DFT results

free-standing monolayer 1H-WSe2 with two Se vacancies, one in each face and as close as they can be (2D periodic supercell with 79 atoms) was studied in HSE06+rVV10 on r2SCAN+rVV10 geometries, where its absolute HOMO level on the vacuum scale equals -5.62 eV and its lowest unoccupied eigenvalue aligned to the vacuum level equals -3.93 eV.